formula	space group	system	method	energy relative to the unstrained structure [meV atom⁻¹]	average of the two in-plane principal stresses (tension taken as positive) [GPa]
Mg2CdZnO4	P-4m2	biaxially strained by +3% in the (001) plane	MACE-MPA-0 (machine-learned potential)	6.038	2.312